[Boltzmann equation in r2SCAN] gamma-MnS (P63mc) (remark: without scattering by spins): κph anisotropy ratio (max/min, 300 K, r2SCAN-BTE) = 1.05, lattice thermal conductivity along the least conductive direction at 300 K (r2SCAN) = 16.5 W m⁻¹ K⁻¹, isotropic average of the lattice thermal conductivity tensor at 300 K (Boltzmann transport, r2SCAN meta-GGA) = 16.76 W m⁻¹ K⁻¹
[r2SCAN] Cu2Cs2GeSe4 (112) (#72): surface energy = 0.2 J m⁻²
[r2SCAN] Sn2TeS (#31): density = 5.52 g/cm3, energy above the convex hull of competing phases = 36 meV atom⁻¹, cohesion energy = 3.28 eV per atom
[PBEsol, with the gap widened to HSE06's] CuBS2 (#122), carriers: both: high-frequency dielectric constant with the band gap corrected to the HSE06 value = 7.3, static relative permittivity εr with the bandgap opened to match HSE06 = 8.5